Computed values

We ran r2SCAN on a neutral S vacancy (site 3 of 4) in CdZnSSe (R3m) (48-atom cell) and found that its mean outward NN displacement Δr around the defect is -0.470 Å and its greatest distance moved by any host atom is 0.710 Å. We ran r2SCAN on a neutral copper-site vacancy (VCu) in Au-Cu compound AuCu (Pmma, No. 51) (calculated in a cell of 32 atoms) and found that its mean outward NN displacement Δr around the defect is -0.023 Å and its greatest distance moved by any host atom is 0.070 Å. When a neutral aluminum-site vacancy (VAl) in gallium aluminum antimonide (Ga$_{4}$Al$_{3}$Sb$_{7}$) (R3, No. 146) (calculated in a cell of 28 atoms) is calculated with r2SCAN, the mean outward NN displacement Δr around the defect is -0.263 Å and the greatest distance moved by any host atom is 0.292 Å. When a neutral rhodium-site vacancy (VRh) in Rh-Pt-Zn compound RhPt$_{2}$Zn$_{4}$ (I4/mmm, No. 139) (calculated in a cell of 28 atoms) is calculated with r2SCAN, the mean outward NN displacement Δr around the defect is -0.017 Å and the greatest distance moved by any host atom is 0.059 Å. We ran r2SCAN on a neutral arsenic-site vacancy (VAs) in CdSiAs$_{2}$ (cadmium silicon arsenide) (P-4m2, No. 115) (calculated in a cell of 32 atoms) and found that its mean outward NN displacement Δr around the defect is -0.463 Å and its greatest distance moved by any host atom is 2.007 Å. We ran r2SCAN on a neutral nickel-site vacancy (VNi) (4-fold site) in titanium cobalt nickel silicide (TiCoNi$_{2}$Si$_{2}$) (P2$_{1}$/m, No. 11) (calculated in a cell of 24 atoms) and found that its mean outward NN displacement Δr around the defect is -0.092 Å and its greatest distance moved by any host atom is 0.183 Å. When a neutral iron-site vacancy (VFe) in Zr-Fe compound ZrFe (Pm-3m, No. 221) (calculated in a cell of 32 atoms) is calculated with r2SCAN, the mean outward NN displacement Δr around the defect is -0.042 Å and the greatest distance moved by any host atom is 0.042 Å. When a neutral vanadium-on-niobium antisite in Nb-V-Pd compound Nb$_{2}$VPd$_{9}$ (P4/mmm, No. 123) (calculated in a cell of 24 atoms) is calculated with r2SCAN, the mean outward NN displacement Δr around the defect is 0.008 Å and the greatest distance moved by any host atom is 0.074 Å.